We ran LDA on Ca6Si2SO (C2/m) and found that its effective mass of electrons is 0.19 m₀.
We ran PBEsol on Ba2ZrSnO6 (Fm-3m) (at 1.5 GPa) and found that its static dielectric constant is 27.4.